Simulation summary

monoclinic HfO2, Si–Cu defect pair (Si_Hf–Cu_i), charge 0, spin 1/2, about C1 symmetry, nucleus: O with 1 Cu at 2.08 Å and 3 Hf at 2.11 to 2.17 Å, 2.08 Å from the atom with the most spin by r2SCAN on HSE06 geometries => N↑ − N↓ in the atom's Voronoi cell 0.054 electrons
monoclinic ZrO2 (P2_1/c, monoclinic), Nb–vacancy defect pair (Nb_Zr–V_O), charge -1, spin 1, on the O site with 4 Zr at a mean 2.21 Å, about C1 symmetry, nucleus: Zr with 7 O at 2.05 to 2.29 Å, 3.43 Å from the atom with the most spin by r2SCAN on HSE06 geometries => N↑ − N↓ in the atom's Voronoi cell 0.014 electrons